First-principles data

According to r2SCAN meta-GGA, SnPdS in Pca2₁, no. 29 has an electron effective mass m* of 0.19 m₀. At the r2SCAN+rVV10 level, C₆H₁₄S₂Te in P1̄, no. 2 shows an enthalpy of formation of -0.2 eV/atom. According to r2SCAN meta-GGA, Zr₃HfO in Pm3̄m, no. 221 has an imaginary dielectric function ε2 (interband only) at 3 eV of 12 and an imaginary dielectric function ε2 (interband only) at 5 eV of 7.5. At the r2SCAN meta-GGA level, Al₆Ga₅Ag in C2/m, no. 12 (remark: metallic, and in good metals electrons carry most of the heat) shows a bulk-to-shear modulus ratio of 4.71, a longitudinal wave velocity of 4.38 km/s, a shear sound velocity of 1.78 km/s, a vm of 2.02 km/s, a ΘD of 236 K and a minimum lattice contribution to the thermal conductivity of 0.68 W/m-K. According to r2SCAN meta-GGA, ZnAgScY in F4̄3m, no. 216 has a reflectance at 450 nm of 30 %, a reflectance at 550 nm of 40 %, a reflectance at 633 nm of 51 % and a reflectance at 650 nm of 52 %. At the r2SCAN+rVV10 level, InSrI₃ in Cmcm, no. 63 shows a mh* along a of 1.4 m₀, a mh* along b of 1.6 m₀ and an effective hole mass along the crystallographic c axis of 2.5 m₀. At the r2SCAN meta-GGA level, Ga₅Au₂Mg₁₂ in C2/m, no. 12 shows a density of states at the Fermi level of 0.32 per eV per atom. According to r2SCAN meta-GGA, RhFeSbO₆ in P3̄1c, no. 163 has a mean local plus induced spin moment per Fe atom of 7.18 μ_B. According to r2SCAN meta-GGA, BiSn₄Ba in Immm, no. 71 has an electric field gradient Vzz at Ba of -3.04 ×10²¹ V/m², an asymmetry parameter η of the Ba EFG tensor of 0.81, a modulus of the barium nuclear quadrupole coupling e²Qq/h of 17.3 MHz, a highest zero-field quadrupole resonance frequency of the Ba nuclei of 9.57 MHz, an electric field gradient Vzz at Sn of -13.2 ×10²¹ V/m² and an asymmetry parameter η of the Sn EFG tensor of 0.57. According to r2SCAN+rVV10, C₇H₆K₃N₃O₄PbS₃ in P2₁/m, no. 11 has a calculated lowest direct energy gap with spin–orbit effects of 3.60 eV. According to r2SCAN+rVV10, C₁₀H₁₅N₃O₂ in P2/c, no. 13 has a conduction-band density-of-states effective mass of 11 m₀, an effective conduction band density of states (300 K) of 8.7e+20 cm^-3, a CB1–CB2 separation of 0.00 eV, an effective mass (holes) of 2.8 m₀, a hole density-of-states effective mass of 4.6 m₀ and a valence band effective density of states Nv at room temperature of 2.5e+20 cm^-3. According to r2SCAN meta-GGA, Sc₄SbAs₂Se in P2/m, no. 10 has an arsenic 4s occupation number per atom of 1.6, an EF-referenced center of mass of the occupied As 4s partial DOS of -11.45 eV, an arsenic 4p occupation number per atom of 4.1, an EF-referenced center of mass of the occupied As 4p partial DOS of -3.33 eV, a selenium 4p occupation number per atom of 4.8 and an EF-referenced center of mass of the occupied Se 4p partial DOS of -4.55 eV. At the r2SCAN meta-GGA level, Al₁₂MgY₄ in Im3̄m, no. 229 shows a minimum Al–Al interatomic distance of 2.71 Å, a Mg–Al nearest-neighbor distance of 2.80 Å and an Y–Al nearest-neighbor distance of 3.11 Å. At the r2SCAN+U level, PtFeLiO₄ in Imma, no. 74 shows an enthalpy of formation of -1.4 eV/atom. According to r2SCAN meta-GGA, HfSc₃Y in Pmma, no. 51 has a density of states at the Fermi level of 1.23 per eV per atom. At the r2SCAN meta-GGA level, Cu₄Sr₂GeP₃ in P4̄m2, no. 115 shows a Cu–P nearest-neighbor distance of 2.37 Å, a Cu–Ge nearest-neighbor distance of 2.46 Å and a Sr–P nearest-neighbor distance of 3.13 Å. According to r2SCAN meta-GGA, L21 SnMnRh₂ has an imaginary dielectric function ε2 (interband only) at 0.5 eV of 29, an imaginary dielectric function ε2 (interband only) at 0.75 eV of 21, an imaginary dielectric function ε2 (interband only) at 1 eV of 15, an imaginary dielectric function ε2 (interband only) at 1.25 eV of 16, an imaginary dielectric function ε2 (interband only) at 1.5 eV of 16 and an imaginary dielectric function ε2 (interband only) at 2 eV of 14. According to r2SCAN meta-GGA, Pd₂Mg₂Sr in I4/mmm, no. 139 has a width of the photon-energy range with hyperbolic dispersion of 0.00 eV and an absorptive part ε2 of the interband dielectric function averaged from 800 to 2500 nm of 28. At the r2SCAN meta-GGA level, VFeZn in I4mm shows a magnetization of 0.12 T and a DOS spin polarization at EF of -66 %. According to r2SCAN+U, CaNi₃P₄O₁₄ in P2₁/c, no. 14 has an elastic constant C44 of 68.1 GPa, an elastic constant C55 of 60.4 GPa, an elastic constant C66 of 63.2 GPa, an elastic constant C15 of -5.8 GPa, an elastic constant C25 of 2.0 GPa and an elastic constant C35 of 12.0 GPa. At the r2SCAN meta-GGA level, YSbS in I4/mmm, no. 139 shows an Y–S nearest-neighbor distance of 2.74 Å and a minimum Sb–Sb interatomic distance of 2.87 Å. According to r2SCAN meta-GGA, Sn₂ZnIrSr in P4/nmm, no. 129 has a modulus of the zinc nuclear quadrupole coupling e²Qq/h of 8.17 MHz and a highest zero-field quadrupole resonance frequency of the Zn nuclei of 2.45 MHz. Experiment gives NbS2 (phase not stated) a bulk modulus of 57 GPa. According to r2SCAN+rVV10, 2H-niobium disulphide has a dE_g/dP of -16.0 meV/GPa, a calculated slope of Eg versus the natural logarithm of volume of 0.59 eV, a calculated V(∂Eg^dir/∂V) of 0.41 eV, a volume dependence of the magnetic moment, ∂ln m/∂ln V of 0.79 and a bulk modulus −V(∂P/∂V) of 36.8 GPa. According to r2SCAN meta-GGA, Pd₄Cu₃O₁₂ in Im3̄, no. 204 has a density of states at the Fermi level of 0.38 per eV per atom. According to r2SCAN meta-GGA, Ba3Pt7B2 in R-3m has a volume per atom of 19 Å³ per atom. At the r2SCAN+rVV10 level, C₁₀H₁₁Cl₄CuN₃ in P1̄, no. 2 shows an average partial charge on copper by Bader partitioning of 0.97 e, an average partial charge on carbon by Bader partitioning of 0.31 e, an average partial charge on nitrogen by Bader partitioning of -1.35 e, an average partial charge on hydrogen by Bader partitioning of 0.23 e and an average partial charge on chlorine by Bader partitioning of -0.64 e. At the r2SCAN+rVV10 level, C₅H₄Cl₂N₂O in Pna2₁, no. 33 shows an enthalpy of formation of -0.1 eV/atom. According to r2SCAN meta-GGA, GaCrTi₂ in P4/mmm, no. 123 has a worst-axis ρ0λ of 169 ×10⁻¹⁶ Ω m². According to r2SCAN meta-GGA, Al₈NiZr₂ in P4/mmm, no. 123 has a volume per atom of 16 Å³ per atom. According to r2SCAN+rVV10, RhTa₂S₆ in C2/m, no. 12 has a C_abs/V of a small sphere in water (400–700 nm) of 8.8 μm²/μm³ and a C_abs/V of a small sphere in water (700–1350 nm) of 6.4 μm²/μm³. According to r2SCAN meta-GGA, Pd8Pt2Sn in C2/m has a tin 5p occupation number per atom of 2.4 and an EF-referenced center of mass of the occupied Sn 5p partial DOS of -4.27 eV. At the r2SCAN meta-GGA level, InZn₄Ba₂Si₃ in P4̄m2, no. 115 shows an imaginary dielectric function ε2 (interband only) at 0.5 eV of 31, an imaginary dielectric function ε2 (interband only) at 0.75 eV of 19, an imaginary dielectric function ε2 (interband only) at 1 eV of 19, an imaginary dielectric function ε2 (interband only) at 1.25 eV of 16, an imaginary dielectric function ε2 (interband only) at 1.5 eV of 14 and an imaginary dielectric function ε2 (interband only) at 2 eV of 19.